DFT results

## BaMn2As2 (barium manganese arsenide) [I4/mmm]
r²SCAN shifted to the HSE06 gap results
ordinary refractive index at 589 nm: 3.63
refractive index along the c axis at 589 nm: 4.13

## HfTaMoO6 [P-31c]
r²SCAN+U shifted to the HSE06 gap results
ordinary refractive index at 589 nm: 2.40
refractive index along the c axis at 589 nm: 2.26

## AlPSe4 [P-42c]
r²SCAN+rVV10 shifted to the HSE06 gap results
ordinary refractive index at 589 nm: 2.57
refractive index along the c axis at 589 nm: 2.54

## Ba4PuCl10 [I4/m]
r²SCAN+rVV10 shifted to the HSE06 gap results
ordinary refractive index at 589 nm: 1.93
refractive index along the c axis at 589 nm: 1.94

## Ta3SBr4Cl3 [P3m1]
r²SCAN+rVV10 shifted to the HSE06 gap results
ordinary refractive index at 589 nm: 2.12
refractive index along the c axis at 589 nm: 2.43

## ZnIn2TeS3 [P1]
r²SCAN+rVV10 shifted to the HSE06 gap results
n (λ = 589 nm, E at 59° to b): 2.74
index of refraction at 589 nm along a principal axis tilted 38° from a: 2.76
principal refractive index at 589 nm (axis inclined 28° to c): 2.89

## RbAs4F13 [I-4]
r²SCAN shifted to the HSE06 gap results
ordinary refractive index at 589 nm: 1.55
refractive index along the c axis at 589 nm: 1.58

## MnSn2SbO8 [Cmmm]
r²SCAN+U shifted to the HSE06 gap results
refractive index na at 589 nm: 2.09
refractive index for 589 nm light polarised parallel to the b-axis: 1.98
refractive index along the c axis at 589 nm: 2.07

## C12H18MoN4O4 [Cc]
r²SCAN+rVV10 shifted to the HSE06 gap results
refractive index for 589 nm light polarised parallel to the b-axis: 1.75
index of refraction at 589 nm along a principal axis tilted 24° from a: 1.75
principal refractive index at 589 nm (axis inclined 15° to c): 1.80

## C13H9BrOS [P21]
r²SCAN+rVV10 shifted to the HSE06 gap results
index of refraction at 589 nm along a principal axis tilted 31° from a: 2.03
principal refractive index at 589 nm (axis inclined 35° to c): 2.12
refractive index for 589 nm light polarised parallel to the b-axis: 2.13

## Ra3PbS4 [Pmmm]
r²SCAN+rVV10 shifted to the HSE06 gap results
refractive index na at 589 nm: 2.55
refractive index for 589 nm light polarised parallel to the b-axis: 2.73
refractive index along the c axis at 589 nm: 2.50

## KGeAs [P63mc]
r²SCAN+rVV10 shifted to the HSE06 gap results
ordinary refractive index at 589 nm: 4.00
refractive index along the c axis at 589 nm: 2.95

## K2PbNpS4 [P2/m]
r²SCAN+rVV10 shifted to the HSE06 gap results
refractive index along c* at a wavelength of 589 nm: 2.34
refractive index na at 589 nm: 2.71
refractive index for 589 nm light polarised parallel to the b-axis: 2.78

## KAgRe2O8 [C2/m]
r²SCAN shifted to the HSE06 gap results
refractive index n for 589 nm light polarised almost normal to the a–b plane: 1.90
refractive index for 589 nm light polarised parallel to the b-axis: 1.99
index of refraction at 589 nm along a principal axis tilted 4° from a: 2.00

## Cs2Cu3NiF10 [P-1]
r²SCAN+U shifted to the HSE06 gap results
n (λ = 589 nm, E at 30° to b): 1.51
principal refractive index at 589 nm (axis inclined 50° to c): 1.55
principal refractive index at 589 nm (axis inclined 45° to c): 1.58

## Pr3GeO5(PO4) [P21/c]
r²SCAN shifted to the HSE06 gap results
refractive index (589 nm, nearly ⊥ bc plane): 1.85
refractive index for 589 nm light polarised parallel to the b-axis: 1.87
principal refractive index at 589 nm (axis inclined 7° to c): 1.87

## Tl2PaSb2S6 [C2/m]
r²SCAN+rVV10 shifted to the HSE06 gap results
principal refractive index at 589 nm (axis inclined 34° to c): 2.91
index of refraction at 589 nm along a principal axis tilted 16° from a: 3.09
refractive index for 589 nm light polarised parallel to the b-axis: 3.09

## TiSnO4 [I-4m2]
r²SCAN shifted to the HSE06 gap results
ordinary refractive index at 589 nm: 2.15
refractive index along the c axis at 589 nm: 2.11

## Ag2HgGeTeS3 [Cm]
r²SCAN+rVV10 shifted to the HSE06 gap results
refractive index for 589 nm light polarised parallel to the b-axis: 2.87
principal refractive index at 589 nm (axis inclined 55° to c): 3.21
index of refraction at 589 nm along a principal axis tilted 21° from a: 3.26

## Na3Sr2PaO6 [C2/m]
r²SCAN shifted to the HSE06 gap results
refractive index along c* at a wavelength of 589 nm: 1.75
refractive index na at 589 nm: 1.81
refractive index for 589 nm light polarised parallel to the b-axis: 1.81

## ThSnTe3 [P21/m]
r²SCAN+rVV10 shifted to the HSE06 gap results
principal refractive index at 589 nm (axis inclined 10° to c): 4.77
refractive index for 589 nm light polarised parallel to the b-axis: 4.88
index of refraction at 589 nm along a principal axis tilted 10° from a: 5.10

## La2H2TeS [P-3m1]
r²SCAN shifted to the HSE06 gap results
ordinary refractive index at 589 nm: 2.93
refractive index along the c axis at 589 nm: 2.97

## SrSn(PO4)2 [P-3]
r²SCAN shifted to the HSE06 gap results
ordinary refractive index at 589 nm: 1.67
refractive index along the c axis at 589 nm: 1.72

## alpha-Hf(HPO4)2·H2O
r²SCAN+rVV10 shifted to the HSE06 gap results
refractive index n for 589 nm light polarised almost normal to the a–b plane: 1.62
refractive index for 589 nm light polarised parallel to the b-axis: 1.64
index of refraction at 589 nm along a principal axis tilted 4° from a: 1.64